With WC, we obtain for a sheet of Mo3SeS2Te3 (remark: doubtful: it includes the strain energy of another functional's geometry) an E_mix (reference: MoSTe and MoSeTe sheets of the same type) of 8.119 meV per atom.
Calculations on an isolated sheet of Mo4Se3STe4 with LDA (remark: doubtful: it includes the strain energy of another functional's geometry) yield an E_mix (reference: MoSTe and MoSeTe sheets of the same type) of -2.207 meV per atom.